First-principles data

Compound  Space group  System  Method  Remark  Result
Au4GaSnSb2  I4/mmm, No. 139  neutral Ga vacancy (V(Ga)), 32-site supercell  r²SCAN  -  mean radial displacement of the defect's first coordination shell (positive outward) 0.068 angstrom; displacement d_max of the most displaced host atom 0.097 angstrom
Sc2RuZn2  I4/mmm, No. 139  -  r²SCAN  -  electronic DOS in a window of about ±0.4 eV centered on the Fermi energy 0.345 states/eV per atom
Sc3SnO  P4/mbm, No. 127  (100) facet, 12.3 Å thick layer  HSE  doubtful: it includes the strain energy of another functional's geometry  surface energy σ 1.27 J/m²
Tl2ZnF4  I4/mmm  -  DFT-LDA  -  computed direct band gap 3.320 eV
PdIn2  Fm-3m, No. 225  (111) facet, 14.7 Å thick layer  GGA-PBEsol  -  surface energy σ 0.85 J/m²
NbSe4  P4/mcc, No. 124  (100) facet, 17.6 Å thick layer  HSE  -  computed band gap E_g 0.00 eV
Zn2OS  I-42d, No. 122  (110) facet, 3.5 Å thick layer  HSE12  -  ionization energy 7.39 eV
ZrNi12  I4/mmm, No. 139  neutral Zr antisite on the Ni site (Zr(Ni)) (10-fold site), 26-atom host supercell, Zr-rich regime  HSE  doubtful: it includes the strain energy of another functional's geometry  formation enthalpy 0.82 eV